| crystal | space group | case | functional | result |
|---|---|---|---|---|
| CrMoTa2N4 (11-20) | #187 | 4.2 Å film | DFT (PBEsol) | work function 3.87 eV |
| Ga4Au3PdBa2 | #115 | - | r2SCAN meta-GGA | lattice constant a 4.611 Å; lattice constant c 10.55 Å |
| MoTaZr2C4 (11-20) | #160 | 6.4 Å film | HISS | computed band gap 0.00 eV |
| AlTi2O5 (001) | #63 | 19.3 Å film | optPBE-vdW | density of states within about 0.2 eV of the Fermi level 0.508 states/eV per atom |